Q: What does ωB97M-V//ωB97X-D3(BJ) give for F atom loss from gaseous SiF3(OAc) to form SiF2(OAc) (remark: not checked against measurements)?
A: The 0 K bond dissociation energy is 7.01 eV.

Task: estimate the ωB97M-V//ωB97X-D3(BJ) result for Br atom loss from gaseous TeBr(NH2) to form Te(NH2) (remark: not checked against measurements).
Answer: 0 K bond dissociation energy 2.18 eV

Q: What does B2GP-PLYP-D3(BJ)//ωB97X-D3(BJ) give for the gas-phase dissociation HfCl3(NH2) → HfCl2(NH2) + Cl (remark: not checked against measurements)?
A: The 0 K bond dissociation energy is 5.30 eV.

Q: What does r²SCAN-D4//ωB97X-D3(BJ) give for the gas-phase dissociation CH2ClBr → CH2Br + Cl (remark: not checked against measurements)?
A: The 0 K bond dissociation energy is 3.22 eV.